{"formula": "VRuCoPt", "sg": "No. 47", "xc": "MACE-MPA-0 (machine-learned potential)", "ΘD (elastic) [K]": 470.4}
{"formula": "Cs2BaSrSb2", "sg": "No. 49", "case": "superlattice period 1 + 1", "xc": "GGA-PBEsol", "ΘD (elastic) [K]": 111.1}
{"formula": "TaNb2SiGe", "sg": "No. 65", "case": "superlattice period 2 + 2", "xc": "PET-MAD-S 1.6 (machine-learned potential)", "ΘD (elastic) [K]": 415.4}
{"formula": "Rh6FeIr", "sg": "P-6m2", "case": "1 + 1 superlattice", "xc": "MACE-MPA-0 (machine-learned potential)", "ΘD (elastic) [K]": 426.3}
{"formula": "Mg2Ag2AsP", "sg": "No. 99", "case": "superlattice period 1 + 1", "xc": "GGA-PBEsol", "ΘD (elastic) [K]": 299.6}
{"formula": "Y2CdZn", "sg": "Pmma", "xc": "MACE-MPA-0 (machine-learned potential)", "ΘD (elastic) [K]": 239.6}
{"formula": "GdRuPd", "sg": "Imma", "xc": "PET-OMat-S (machine-learned potential)", "ΘD (elastic) [K]": 280.9}
{"formula": "ordered Si0.5Sn0.25Ge0.25", "sg": "No. 115", "case": "superlattice period 1 + 1", "xc": "GFN1-xTB (tight binding)", "ΘD (elastic) [K]": 286.2}
{"formula": "Ti4GeBCP", "sg": "No. 156", "case": "superlattice period 1 + 1", "xc": "PET-OMat-S (machine-learned potential)", "ΘD (elastic) [K]": 616.6}
{"formula": "AgInTe2", "sg": "No. 31", "xc": "PET-OMat-S (machine-learned potential)", "ΘD (elastic) [K]": 141.8, "measured": "AgInTe2 (I-42d): Debye temperature 155.9 K (extrapolated to 0 K)"}
{"formula": "LaPtGe2", "sg": "No. 63", "xc": "SevenNet-l3i5 (machine-learned potential)", "ΘD (elastic) [K]": 197.1}
{"formula": "HfZrNi2Au2Si4", "sg": "P-4m2", "case": "1 + 1 superlattice", "xc": "GGA-PBEsol", "ΘD (elastic) [K]": 330.6}
{"formula": "ZrTaC2", "sg": "No. 166", "case": "superlattice period 1 + 1", "xc": "rev-vdW-DF2", "ΘD (elastic) [K]": 643.2}
{"formula": "ZrSnS2TeSe", "sg": "No. 9", "case": "superlattice period 1 + 1", "xc": "SevenNet-l3i5 (machine-learned potential)", "ΘD (elastic) [K]": 181.4}
{"formula": "HfZrCu2Ga2", "sg": "P-3m1", "case": "1 + 1 superlattice", "xc": "MACE-MPA-0 (machine-learned potential)", "ΘD (elastic) [K]": 363.6}
{"formula": "ordered Al0.5Ga0.5N", "sg": "No. 160", "case": "superlattice period 1 + 1", "xc": "GGA-PBEsol", "ΘD (elastic) [K]": 724.8}
{"formula": "K2AlRhSeS3", "sg": "No. 8", "case": "superlattice period 1 + 1", "xc": "GGA-PBEsol", "ΘD (elastic) [K]": 370.0}
{"formula": "BaPt2Ag2Au", "sg": "No. 66", "xc": "PET-OMAD-S (machine-learned potential)", "ΘD (elastic) [K]": 218.7}
{"formula": "TiRhCu2Ni2", "sg": "No. 44", "case": "superlattice period 1 + 1", "xc": "HSE", "ΘD (elastic) [K]": 419.3}
{"formula": "Cu2AuGaSe2S2", "sg": "Fmm2", "case": "1 + 1 superlattice", "xc": "MACE-MPA-0 (machine-learned potential)", "ΘD (elastic) [K]": 193.4}
{"formula": "YRhIn2", "sg": "Cmcm", "xc": "PET-OMat-S (machine-learned potential)", "ΘD (elastic) [K]": 225.8}
{"formula": "YNi2SiGe", "sg": "Pma2", "case": "2 + 2 superlattice", "xc": "GGA-PBEsol", "ΘD (elastic) [K]": 420.0}
{"formula": "WMoRuRh", "sg": "No. 99", "case": "superlattice period 1 + 1", "xc": "PET-OMat-S (machine-learned potential)", "ΘD (elastic) [K]": 417.6}
{"formula": "Fe6ScAlN", "sg": "P4mm", "case": "1 + 1 superlattice", "xc": "MACE-MPA-0 (machine-learned potential)", "remark": "doubtful: it relaxed to a cell whose proportions differ from the given one's by over 8%", "ΘD (elastic) [K]": 440.9}
{"formula": "Pd3CuAgSb", "sg": "Pmmm", "case": "1 + 1 superlattice", "xc": "GGA-PBEsol", "ΘD (elastic) [K]": 285.0}
{"formula": "WNi4", "sg": "No. 71", "xc": "MACE-MPA-0 (machine-learned potential)", "ΘD (elastic) [K]": 400.4}
{"formula": "FeAuGa2", "sg": "No. 51", "xc": "PET-OMat-S (machine-learned potential)", "ΘD (elastic) [K]": 241.6}
{"formula": "Pb3SeSI2", "sg": "No. 8", "case": "superlattice period 1 + 1", "xc": "PET-MAD-S 1.6 (machine-learned potential)", "ΘD (elastic) [K]": 118.5}
{"formula": "GaBiAl2O6", "sg": "No. 146", "case": "superlattice period 1 + 1", "xc": "MACE-MPA-0 (machine-learned potential)", "ΘD (elastic) [K]": 520.1}
{"formula": "Au2InSn", "sg": "P-6m2", "case": "1 + 1 superlattice", "xc": "r²SCAN", "ΘD (elastic) [K]": 166.7}
{"formula": "CsRbMgCdSb2", "sg": "No. 6", "case": "superlattice period 2 + 2", "xc": "r²SCAN", "ΘD (elastic) [K]": 156.8}
{"formula": "ordered Hf0.5Ti0.5Cr2", "sg": "No. 51", "case": "superlattice period 2 + 2", "xc": "r²SCAN", "ΘD (elastic) [K]": 404.4}